We ran r2SCAN+rVV10 on CaIn2F8 (C2/m) and found that its shear modulus is 26 GPa and its Young's modulus is 69 GPa.
When Ba2Ge3Zn5 (#99) is calculated with r2SCAN+rVV10, the shear modulus is 38 GPa and the Young's modulus is 95 GPa.
When HfTiC (C2/m) is calculated with DFT (r2SCAN), the shear modulus is 66 GPa and the Young's modulus is 171 GPa.
We ran DFT (r2SCAN) on Al8Mn4Th (#139) and found that its shear modulus is 74 GPa and its Young's modulus is 177 GPa.